DFT results

1. AlC₂P in No. 122: harmonic phonons in HSE06 (as a correction to r2SCAN's) wavenumber of the lowest-lying q = 0 optical phonon at the HSE06 level (negative for an unstable mode) 356 cm-1, maximum HSE06 phonon frequency at Γ (no NAC) 908 cm-1, minimum HSE06 phonon frequency at q-points that double the primitive cell (imaginary shown as negative) 237 cm-1, minimum phonon frequency ω_min from the HSE06 hybrid functional (negative if imaginary, otherwise 0) 0 cm-1, average phonon frequency (HSE06) 589 cm-1, HSE06 ratio of the top to the bottom of the first phonon gap (1 if gapless) 1.06
2. FeCoNi₂ in No. 123, transition: Curie: r2SCAN linear response TC^MFA (linear response) 2274 K, paramagnetic Curie temperature θp from linear-response theory 2180 K, linear-response magnon bandwidth W 672 meV, Dsw (linear response) 876 meV Å²
3. Cs₂WO₃(TeO₃) in No. 62: HSE06 calculated min. direct gap 4.73 eV, calculated Eg (with SOC) 4.65 eV, theoretical density 5.41 g cm⁻³, E_hull (compound itself excluded from the hull) 52 meV atom⁻¹
4. PdF2-type CoF₂, temperature: 300: r²SCAN four-phonon (4ph) share of scattering among the phonons responsible for heat transport at room temperature from the Peierls–Boltzmann equation in r2SCAN 6.8 %, phonon mean free path at 50% cumulative lattice thermal conductivity at room temperature (BTE, r2SCAN) 11.7 nm